[PBEsol] AgSn (I41/amd): V/N = 20.9 Å³/atom